Calculated properties

* reaction cod* → cyclo[CH2CH2CHCHCH2CHCHCH]* + H* on Rh(111), cod: 1,5-cyclooctadiene: r²SCAN+rVV10//rev-vdW-DF2 (remark: the same calculation in rev-vdW-DF2 missed its lab check; the slab's lower magnetic state isn't used) activation barrier from the adsorbed reactant 0.22 eV, energy of the transition state relative to the gas-phase reactant -2.35 eV
* bond-breaking step that turns adsorbed CH3CH into adsorbed CH2CH plus hydrogen adatom on Al/Ni-terminated NiAl(110): RPBE//rev-vdW-DF2 activation barrier from the adsorbed reactant 0.76 eV
* bond-breaking step that turns adsorbed AlH3F into adsorbed AlH3 plus fluorine adatom on Al/Rh-terminated RhAl(110): rev-vdW-DF2 (remark: this method missed its lab check) activation barrier from the adsorbed reactant 1.20 eV
* reaction Co(CH3NC(CH2)NCH3)(Me-amd)* → Co(Me-amd)* + CH3NC(CH2)NCH3* on Si-terminated CoSi2(111), Me-amd: N,N'-dimethylacetamidinate: RPBE//rev-vdW-DF2 (remark: the barrier may be too low, as DFT didn't follow the whole path) activation barrier from the adsorbed reactant 0.94 eV
* PH* dissociation to H* and P* on Ru/Si-terminated RuSi(110) (CsCl structure): rev-vdW-DF2 (remark: this method missed its lab check) activation barrier from the adsorbed reactant 0.01 eV
* elementary step Mo(CH2CHCH2)(CO)* + * → Mo(CH2CHCH2)* + CO* on Mo(111): optB88-vdW//rev-vdW-DF2 (remark: the same calculation in rev-vdW-DF2 missed its lab check; the saddle has no imaginary mode on a rigid slab) activation barrier from the adsorbed reactant 0.05 eV
* reaction AlCl3F(a) → AlCl2F(a) + Cl(a) on Al-terminated γ-TiAl(110): optB88-vdW//rev-vdW-DF2 (remark: the same calculation in rev-vdW-DF2 missed its lab check) activation barrier from the adsorbed reactant 0.00 eV
* H loss from cyclo[CCCH2CH2CCHCH2CH]* to the surface, giving cyclo[CCCH2CHCCHCH2CH]* + H*, on Ir(111): optB88-vdW//rev-vdW-DF2 (remark: the same calculation in rev-vdW-DF2 missed its lab check) activation barrier from the adsorbed reactant 0.80 eV
* reaction CH* → C* + H* on Si-terminated TiSi(210) (axes b < c < a): rev-vdW-DF2 (remark: this method missed its lab check) activation barrier from the adsorbed reactant 1.45 eV
* Ni(111)-mediated conversion of the SiOC(CH3)(CHC(CH3)(O)) adsorbate to acetylacetonate and Si adspecies, acac: acetylacetonate: rev-vdW-DF2 (remark: this method missed its lab check) activation barrier from the adsorbed reactant 0.70 eV
* SiHF2* dissociation to SiF2* and H* on C54-phase TiSi2(131) with mixed Si/Ti termination (indexed with a < b < c): optB88-vdW//rev-vdW-DF2 (remark: the same calculation in rev-vdW-DF2 missed its lab check) activation barrier from the adsorbed reactant 0.59 eV
* elementary step SiHCl2* + * → SiHCl* + Cl* on tetragonal WSi2(112) with Si termination: RPBE//rev-vdW-DF2 (remark: the surface itself rearranges) activation barrier from the adsorbed reactant 0.60 eV